Calculated properties

compound & case & functional & remark & distance from Rh to its nearest atom [Å] \\
\hline
an extra Rh atom in amorphous ZrO2 & charge 0, mean over cells' lowest sites & r²SCAN & this method missed its lab check; a learned potential made the glass & 2.09 \\
single interstitial Rh atom in a-GeSe & q = -1, ensemble mean over amorphous models, lowest-energy site in each & r²SCAN & this method missed its lab check; a learned potential made the glass; charge or spin leaves the guest in some cells & 2.38 \\
single interstitial Rh atom in a-ZrSiO4 & q = +3, ensemble mean over amorphous models, lowest-energy site in each & r²SCAN & this method missed its lab check; a learned potential made the glass & 1.98 \\
single interstitial Rh atom in a-GeS2 & q = +1, ensemble mean over amorphous models, lowest-energy site in each & r²SCAN & this method missed its lab check; a learned potential made the glass; the guest binds to a flaw of the glass in some cells & 2.34 \\